HSE06 + spin-orbit coupling predicts that In0.5625Al0.4375As/In0.1875Ga0.8125As0.625Sb0.375 on InP(001) has a conduction band offset E$_c$(In$_{0.1875}$Ga$_{0.8125}$As$_{0.625}$Sb$_{0.375}$) − E$_c$(In$_{0.5625}$Al$_{0.4375}$As) of -0.141 eV, a valence band offset E$_v$(In$_{0.5625}$Al$_{0.4375}$As) − E$_v$(In$_{0.1875}$Ga$_{0.8125}$As$_{0.625}$Sb$_{0.375}$) of -0.600 eV, a theoretical band gap of In$_{0.5625}$Al$_{0.4375}$As of 1.293 eV and a theoretical band gap of In$_{0.1875}$Ga$_{0.8125}$As$_{0.625}$Sb$_{0.375}$ of 0.552 eV.

HSE06 + spin-orbit coupling gives In0.9375Ga0.0625As/InP on InP(001) a conduction band offset E$_c$(InP) − E$_c$(In$_{0.9375}$Ga$_{0.0625}$As) of 0.468 eV, a valence band offset E$_v$(In$_{0.9375}$Ga$_{0.0625}$As) − E$_v$(InP) of 0.570 eV, a theoretical band gap of In$_{0.9375}$Ga$_{0.0625}$As of 0.346 eV and a theoretical band gap of InP of 1.384 eV.

HSE06 + spin-orbit coupling gives the interface of Si$_{1-x}$Ge$_x$ (x = 0.71875) with Si$_{1-x}$Ge$_x$ (x = 0.4375) on Si(001) a conduction band offset E$_c$(Si$_{0.5625}$Ge$_{0.4375}$) − E$_c$(Si$_{0.28125}$Ge$_{0.71875}$) of -0.112 eV, a valence band offset E$_v$(Si$_{0.28125}$Ge$_{0.71875}$) − E$_v$(Si$_{0.5625}$Ge$_{0.4375}$) of 0.298 eV, a theoretical band gap of Si$_{0.28125}$Ge$_{0.71875}$ of 0.630 eV and a theoretical band gap of Si$_{0.5625}$Ge$_{0.4375}$ of 0.816 eV.

a dielectric-dependent hybrid + spin-orbit coupling gives the interface of β-Al$_{0.25}$In$_{0.25}$Ga$_{1.5}$O$_3$ with β-AlGaO$_3$ on β-Ga$_2$O$_3$(−201) a conduction band offset E$_c$(β-AlGaO$_3$) − E$_c$(β-Al$_{0.25}$In$_{0.25}$Ga$_{1.5}$O$_3$) of 0.700 eV, a theoretical band gap of β-Al$_{0.25}$In$_{0.25}$Ga$_{1.5}$O$_3$ of 5.051 eV and a theoretical band gap of β-AlGaO$_3$ of 6.054 eV.

HSE06 + spin-orbit coupling predicts that the interface of In$_{0.125}$Al$_{0.875}$As$_{0.25}$Sb$_{0.75}$ with In$_{0.0625}$Al$_{0.4375}$Ga$_{0.5}$Sb on InAs$_{0.6875}$Sb$_{0.3125}$(001) has a conduction band offset E$_c$(In$_{0.0625}$Al$_{0.4375}$Ga$_{0.5}$Sb) − E$_c$(In$_{0.125}$Al$_{0.875}$As$_{0.25}$Sb$_{0.75}$) of -0.007 eV, a valence band offset E$_v$(In$_{0.125}$Al$_{0.875}$As$_{0.25}$Sb$_{0.75}$) − E$_v$(In$_{0.0625}$Al$_{0.4375}$Ga$_{0.5}$Sb) of -0.249 eV, a theoretical band gap of In$_{0.125}$Al$_{0.875}$As$_{0.25}$Sb$_{0.75}$ of 1.231 eV and a theoretical band gap of In$_{0.0625}$Al$_{0.4375}$Ga$_{0.5}$Sb of 0.975 eV.

a dielectric-dependent hybrid + spin-orbit coupling gives KTaO3/K0.5Na0.5Ta0.25Nb0.75O3 on SrTiO3(001) (remark: this method failed a lab check: barrier for electrons) a conduction band offset E$_c$(K$_{0.5}$Na$_{0.5}$Ta$_{0.25}$Nb$_{0.75}$O$_3$) − E$_c$(KTaO$_3$) of -0.409 eV.

HSE06 + spin-orbit coupling gives the interface of Zn$_{0.625}$Mg$_{0.375}$Se$_{0.6875}$Te$_{0.3125}$ with CdS on InP(110) a conduction band offset E$_c$(CdS) − E$_c$(Zn$_{0.625}$Mg$_{0.375}$Se$_{0.6875}$Te$_{0.3125}$) of -0.830 eV, a valence band offset E$_v$(Zn$_{0.625}$Mg$_{0.375}$Se$_{0.6875}$Te$_{0.3125}$) − E$_v$(CdS) of 0.749 eV, a theoretical band gap of Zn$_{0.625}$Mg$_{0.375}$Se$_{0.6875}$Te$_{0.3125}$ of 2.168 eV and a theoretical band gap of CdS of 2.087 eV.

HSE06 + spin-orbit coupling gives the interface of In$_{0.9375}$Ga$_{0.0625}$As$_{0.3125}$P$_{0.6875}$ with In$_x$Al$_{1-x}$P (x = 0.8125) on InP(001) a conduction band offset E$_c$(In$_{0.8125}$Al$_{0.1875}$P) − E$_c$(In$_{0.9375}$Ga$_{0.0625}$As$_{0.3125}$P$_{0.6875}$) of 0.400 eV, a valence band offset E$_v$(In$_{0.9375}$Ga$_{0.0625}$As$_{0.3125}$P$_{0.6875}$) − E$_v$(In$_{0.8125}$Al$_{0.1875}$P) of 0.238 eV, a theoretical band gap of In$_{0.9375}$Ga$_{0.0625}$As$_{0.3125}$P$_{0.6875}$ of 1.038 eV and a theoretical band gap of In$_{0.8125}$Al$_{0.1875}$P of 1.676 eV.

HSE06 + spin-orbit coupling predicts that In0.8125Al0.1875P/GaAs on GaAs(001) has a conduction band offset E$_c$(GaAs) − E$_c$(In$_{0.8125}$Al$_{0.1875}$P) of -0.103 eV, a valence band offset E$_v$(In$_{0.8125}$Al$_{0.1875}$P) − E$_v$(GaAs) of -0.467 eV, a theoretical band gap of In$_{0.8125}$Al$_{0.1875}$P of 1.874 eV and a theoretical band gap of GaAs of 1.304 eV.

a dielectric-dependent hybrid + spin-orbit coupling gives the interface of KNbO$_3$ with LaAl$_x$In$_{1-x}$O$_3$ (x = 0.25) on Ba$_{0.5}$Pb$_{0.5}$TiO$_3$(001) (remark: this method failed a lab check: barrier for electrons) a conduction band offset E$_c$(LaAl$_{0.25}$In$_{0.75}$O$_3$) − E$_c$(KNbO$_3$) of 2.631 eV.

HSE06 + spin-orbit coupling gives the interface of Al$_{0.5625}$Ga$_{0.4375}$As$_{0.125}$Sb$_{0.875}$ with In$_{0.625}$Al$_{0.375}$As$_{0.625}$Sb$_{0.375}$ on InAs(001) a conduction band offset E$_c$(In$_{0.625}$Al$_{0.375}$As$_{0.625}$Sb$_{0.375}$) − E$_c$(Al$_{0.5625}$Ga$_{0.4375}$As$_{0.125}$Sb$_{0.875}$) of -0.698 eV, a valence band offset E$_v$(Al$_{0.5625}$Ga$_{0.4375}$As$_{0.125}$Sb$_{0.875}$) − E$_v$(In$_{0.625}$Al$_{0.375}$As$_{0.625}$Sb$_{0.375}$) of 0.198 eV, a theoretical band gap of Al$_{0.5625}$Ga$_{0.4375}$As$_{0.125}$Sb$_{0.875}$ of 1.287 eV and a theoretical band gap of In$_{0.625}$Al$_{0.375}$As$_{0.625}$Sb$_{0.375}$ of 0.787 eV.

HSE06 + spin-orbit coupling gives the interface of In$_{0.125}$Al$_{0.875}$As$_{0.3125}$P$_{0.6875}$ with In$_{0.5}$Al$_{0.1875}$Ga$_{0.3125}$P on GaAs(001) a conduction band offset E$_c$(In$_{0.5}$Al$_{0.1875}$Ga$_{0.3125}$P) − E$_c$(In$_{0.125}$Al$_{0.875}$As$_{0.3125}$P$_{0.6875}$) of 0.329 eV, a valence band offset E$_v$(In$_{0.125}$Al$_{0.875}$As$_{0.3125}$P$_{0.6875}$) − E$_v$(In$_{0.5}$Al$_{0.1875}$Ga$_{0.3125}$P) of -0.128 eV, a theoretical band gap of In$_{0.125}$Al$_{0.875}$As$_{0.3125}$P$_{0.6875}$ of 1.959 eV and a theoretical band gap of In$_{0.5}$Al$_{0.1875}$Ga$_{0.3125}$P of 2.160 eV.

HSE06 + spin-orbit coupling gives the interface of In$_x$Al$_{1-x}$P (x = 0.9375) with InAs$_{1-x}$P$_x$ (x = 0.625) on InP(001) a conduction band offset E$_c$(InAs$_{0.375}$P$_{0.625}$) − E$_c$(In$_{0.9375}$Al$_{0.0625}$P) of -0.255 eV, a valence band offset E$_v$(In$_{0.9375}$Al$_{0.0625}$P) − E$_v$(InAs$_{0.375}$P$_{0.625}$) of -0.273 eV, a theoretical band gap of In$_{0.9375}$Al$_{0.0625}$P of 1.483 eV and a theoretical band gap of InAs$_{0.375}$P$_{0.625}$ of 0.956 eV.

HSE06 + spin-orbit coupling predicts that the interface of InAs$_{1-x}$Sb$_x$ (x = 0.4375) with In$_{0.625}$Al$_{0.25}$Ga$_{0.125}$Sb on InAs$_{0.5625}$Sb$_{0.4375}$(001) (remark: a layer has next to no gap) has a conduction band offset E$_c$(In$_{0.625}$Al$_{0.25}$Ga$_{0.125}$Sb) − E$_c$(InAs$_{0.5625}$Sb$_{0.4375}$) of 0.770 eV, a valence band offset E$_v$(InAs$_{0.5625}$Sb$_{0.4375}$) − E$_v$(In$_{0.625}$Al$_{0.25}$Ga$_{0.125}$Sb) of -0.223 eV, a theoretical band gap of InAs$_{0.5625}$Sb$_{0.4375}$ of 0.028 eV and a theoretical band gap of In$_{0.625}$Al$_{0.25}$Ga$_{0.125}$Sb of 0.575 eV.

a dielectric-dependent hybrid + spin-orbit coupling predicts that the interface of β-Al$_{0.5}$In$_{0.25}$Ga$_{1.25}$O$_3$ with β-AlGaO$_3$ on β-Ga$_2$O$_3$(001) has a conduction band offset E$_c$(β-AlGaO$_3$) − E$_c$(β-Al$_{0.5}$In$_{0.25}$Ga$_{1.25}$O$_3$) of 0.720 eV, a theoretical band gap of β-Al$_{0.5}$In$_{0.25}$Ga$_{1.25}$O$_3$ of 5.159 eV and a theoretical band gap of β-AlGaO$_3$ of 6.044 eV.

HSE06 + spin-orbit coupling predicts that Al0.3125Ga0.6875As0.875P0.125/Al0.25Ga0.75As on GaAs(110) has a conduction band offset E$_c$(Al$_{0.25}$Ga$_{0.75}$As) − E$_c$(Al$_{0.3125}$Ga$_{0.6875}$As$_{0.875}$P$_{0.125}$) of -0.098 eV, a valence band offset E$_v$(Al$_{0.3125}$Ga$_{0.6875}$As$_{0.875}$P$_{0.125}$) − E$_v$(Al$_{0.25}$Ga$_{0.75}$As) of -0.074 eV, a theoretical band gap of Al$_{0.3125}$Ga$_{0.6875}$As$_{0.875}$P$_{0.125}$ of 1.797 eV and a theoretical band gap of Al$_{0.25}$Ga$_{0.75}$As of 1.624 eV.

a dielectric-dependent hybrid + spin-orbit coupling gives the interface of β-Ga$_2$O$_3$ with β-Al$_x$In$_{1-x}$GaO$_3$ (x = 0.5) on β-In$_{0.25}$Ga$_{1.75}$O$_3$(−201) a conduction band offset E$_c$(β-Al$_{0.5}$In$_{0.5}$GaO$_3$) − E$_c$(β-Ga$_2$O$_3$) of 0.253 eV, a theoretical band gap of β-Ga$_2$O$_3$ of 4.803 eV and a theoretical band gap of β-Al$_{0.5}$In$_{0.5}$GaO$_3$ of 4.731 eV.

HSE06 + spin-orbit coupling predicts that the interface of Si$_{1-x}$Ge$_x$ (x = 0.71875) with Si$_{1-x}$Ge$_x$ (x = 0.875) on Si(001) has a conduction band offset E$_c$(Si$_{0.125}$Ge$_{0.875}$) − E$_c$(Si$_{0.28125}$Ge$_{0.71875}$) of 0.070 eV, a valence band offset E$_v$(Si$_{0.28125}$Ge$_{0.71875}$) − E$_v$(Si$_{0.125}$Ge$_{0.875}$) of -0.166 eV, a theoretical band gap of Si$_{0.28125}$Ge$_{0.71875}$ of 0.630 eV and a theoretical band gap of Si$_{0.125}$Ge$_{0.875}$ of 0.534 eV.

HSE06 + spin-orbit coupling predicts that In0.625Ga0.375As/InAs0.3125P0.6875 on InP(001) has a conduction band offset E$_c$(InAs$_{0.3125}$P$_{0.6875}$) − E$_c$(In$_{0.625}$Ga$_{0.375}$As) of 0.224 eV, a valence band offset E$_v$(In$_{0.625}$Ga$_{0.375}$As) − E$_v$(InAs$_{0.3125}$P$_{0.6875}$) of 0.260 eV, a theoretical band gap of In$_{0.625}$Ga$_{0.375}$As of 0.536 eV and a theoretical band gap of InAs$_{0.3125}$P$_{0.6875}$ of 1.020 eV.

HSE06 + spin-orbit coupling predicts that In0.125Al0.75Ga0.125N/Al0.125Ga0.875N on GaN(0001) has a conduction band offset E$_c$(Al$_{0.125}$Ga$_{0.875}$N) − E$_c$(In$_{0.125}$Al$_{0.75}$Ga$_{0.125}$N) of -0.337 eV, a theoretical band gap of In$_{0.125}$Al$_{0.75}$Ga$_{0.125}$N of 4.084 eV and a theoretical band gap of Al$_{0.125}$Ga$_{0.875}$N of 3.466 eV.

HSE06 + spin-orbit coupling gives the interface of AlAs with In$_x$Al$_{1-x}$P (x = 0.375) on AlAs$_{0.8125}$P$_{0.1875}$(001) a conduction band offset E$_c$(In$_{0.375}$Al$_{0.625}$P) − E$_c$(AlAs) of -0.047 eV, a valence band offset E$_v$(AlAs) − E$_v$(In$_{0.375}$Al$_{0.625}$P) of 0.291 eV, a theoretical band gap of AlAs of 1.936 eV and a theoretical band gap of In$_{0.375}$Al$_{0.625}$P of 2.180 eV.

HSE06 + spin-orbit coupling predicts that the interface of In$_{0.0625}$Ga$_{0.9375}$As$_{0.75}$P$_{0.25}$ with Al$_x$Ga$_{1-x}$As (x = 0.75) on GaAs(001) has a conduction band offset E$_c$(Al$_{0.75}$Ga$_{0.25}$As) − E$_c$(In$_{0.0625}$Ga$_{0.9375}$As$_{0.75}$P$_{0.25}$) of 0.181 eV, a valence band offset E$_v$(In$_{0.0625}$Ga$_{0.9375}$As$_{0.75}$P$_{0.25}$) − E$_v$(Al$_{0.75}$Ga$_{0.25}$As) of 0.350 eV, a theoretical band gap of In$_{0.0625}$Ga$_{0.9375}$As$_{0.75}$P$_{0.25}$ of 1.430 eV and a theoretical band gap of Al$_{0.75}$Ga$_{0.25}$As of 1.961 eV.

HSE06 + spin-orbit coupling gives Cd0.5Mg0.5Se/GaSb on GaSb(110) (remark: this method failed a lab check: barrier for electrons) a conduction band offset E$_c$(GaSb) − E$_c$(Cd$_{0.5}$Mg$_{0.5}$Se) of 0.309 eV.

HSE06 + spin-orbit coupling gives Hg0.3125Zn0.3125Cd0.375S0.1875Se0.8125/Cd0.0625Mg0.9375S0.75Te0.25 on InP(001) a conduction band offset E$_c$(Cd$_{0.0625}$Mg$_{0.9375}$S$_{0.75}$Te$_{0.25}$) − E$_c$(Hg$_{0.3125}$Zn$_{0.3125}$Cd$_{0.375}$S$_{0.1875}$Se$_{0.8125}$) of 1.527 eV, a valence band offset E$_v$(Hg$_{0.3125}$Zn$_{0.3125}$Cd$_{0.375}$S$_{0.1875}$Se$_{0.8125}$) − E$_v$(Cd$_{0.0625}$Mg$_{0.9375}$S$_{0.75}$Te$_{0.25}$) of 0.353 eV, a theoretical band gap of Hg$_{0.3125}$Zn$_{0.3125}$Cd$_{0.375}$S$_{0.1875}$Se$_{0.8125}$ of 1.094 eV and a theoretical band gap of Cd$_{0.0625}$Mg$_{0.9375}$S$_{0.75}$Te$_{0.25}$ of 2.974 eV.